Crystal & System & Functional & Remark & Mean F-Sn ICOHP (added F bonded to 1 Sn) [eV] & Mean F-Sn bond order ICOBI (added F bonded to 1 Sn) \\
\hline
hydroxylated rutile SnO2(110), with 4.7 terminal OH and 4.7 bridging OH per nm², after replacing 2.3 OH per nm² by F & 1.29 nm² surface cell & r2SCAN+rVV10 & from a provisional projection; sensitive to the slab's thickness & -5.21 & 0.49 \\